PBEsol on HSE06 geometries run on diamond cubic Si in Fd-3m, Ga on Si's site next to a vacancy of Si, charge -1, spin 1, about C3v symmetry, nucleus: Si with 4 Si at 2.35 to 2.37 Å, 2.37 Å from the atom with the most spin, mean of 6 alike (remark: the isotropic part lacks core polarization) finished: ²⁹Si Fermi contact term = -6.83 MHz, anisotropic ²⁹Si hyperfine constant b (A∥ = a + 2b) = -2.15 MHz